First-principles data

At the r²SCAN level, HfPt6Al in No. 123 shows a second-order elastic constant C11 of 339 GPa, a second-order elastic constant C12 of 196 GPa, a second-order elastic constant C13 of 203 GPa, a second-order elastic constant C33 of 341 GPa, a second-order elastic constant C44 of 122 GPa and a second-order elastic constant C66 of 119 GPa. At the r²SCAN level, MnFe3Co4 in No. 123 shows a second-order elastic constant C11 of 389 GPa, a second-order elastic constant C12 of 78.5 GPa, a second-order elastic constant C13 of 142 GPa, a second-order elastic constant C33 of 323 GPa, a second-order elastic constant C44 of 155 GPa and a second-order elastic constant C66 of 91.6 GPa. At the r²SCAN level, Ta2NbAlB8 in No. 191 shows a second-order elastic constant C11 of 595 GPa, a second-order elastic constant C12 of 59.1 GPa, a second-order elastic constant C13 of 169 GPa, a second-order elastic constant C33 of 382 GPa and a second-order elastic constant C44 of 118 GPa. At the r2SCAN+rVV10 level, GeVTe3 in No. 2 shows a second-order elastic constant C44 of 11.5 GPa, a second-order elastic constant C55 of 11.4 GPa, a second-order elastic constant C66 of 26.7 GPa, a second-order elastic constant C14 of 0.7 GPa, a second-order elastic constant C15 of 4.8 GPa and a second-order elastic constant C16 of 7.7 GPa.